Simulation summary

compound & symmetry & method & result \\
\hline
TiIr & P4/mmm & DFT (r2SCAN) & unscreened plasma energy of free electrons 6.19 eV; least unscreened plasma energy over polarisations 5.60 eV; lowest plasmon 13.31 eV; sunlight absorbed by an opaque piece 43 %; daylight through a 10 nm film 14 %; width of hyperbolic range 0.01 eV \\
TbCo9Si4 & I4/mcm & DFT (r2SCAN) & unscreened plasma energy of free electrons 2.43 eV; least unscreened plasma energy over polarisations 2.29 eV; lowest plasmon 18.75 eV; plasmonic quality −ε1/ε2 at 633 nm 0.19; sunlight absorbed by an opaque piece 41 %; daylight through a 10 nm film 26 % \\
ordered NiGa$_{0.75}$Al$_{0.25}$ & P4/mmm, tetragonal & DFT (r2SCAN) & unscreened plasma energy of free electrons 7.09 eV; least unscreened plasma energy over polarisations 6.82 eV; lowest plasmon 17.91 eV; sunlight absorbed by an opaque piece 39 %; daylight through a 10 nm film 36 %; width of hyperbolic range 0.00 eV \\
NiPt2Cu & P4/mmm & DFT (r2SCAN) & unscreened plasma energy of free electrons 6.45 eV; least unscreened plasma energy over polarisations 6.13 eV; plasmonic quality −ε1/ε2 at 633 nm 0.59; sunlight absorbed by an opaque piece 28 %; daylight through a 10 nm film 21 %; width of hyperbolic range 0.00 eV \\
La2RuGe3 & Fmmm & DFT (r2SCAN) & unscreened plasma energy of free electrons 2.41 eV; least unscreened plasma energy over polarisations 2.09 eV; lowest plasmon 13.52 eV; sunlight absorbed by an opaque piece 50 %; daylight through a 10 nm film 27 %; width of hyperbolic range 0.00 eV \\
ErRu2Ge2 & I4/mmm & DFT (r2SCAN) & unscreened plasma energy of free electrons 4.35 eV; least unscreened plasma energy over polarisations 3.82 eV; lowest plasmon 15.69 eV; sunlight absorbed by an opaque piece 50 %; daylight through a 10 nm film 30 %; width of hyperbolic range 0.00 eV \\
Ga$_4$Ag$_4$La$_3$ & Immm, orthorhombic & DFT (r2SCAN) & unscreened plasma energy of free electrons 3.74 eV; least unscreened plasma energy over polarisations 2.93 eV; lowest plasmon 11.84 eV; plasmonic quality −ε1/ε2 at 633 nm 0.15; sunlight absorbed by an opaque piece 41 %; daylight through a 10 nm film 35 % \\
Cu6Al & R-3 & DFT (r2SCAN) & unscreened plasma energy of free electrons 8.05 eV; lowest plasmon 14.23 eV; plasmonic quality −ε1/ε2 at 633 nm 2.2; sunlight absorbed by an opaque piece 20 %; daylight through a 10 nm film 44 %; width of hyperbolic range 0.00 eV \\